Computed values

According to DFT-PBEsol, Pb6S5Se (space group P2/m) has a volume of 26.0 Å³/atom.
According to SevenNet-0 (machine-learned potential), MgSeO4 (space group Cmcm) has a volume of 12.8 Å³/atom.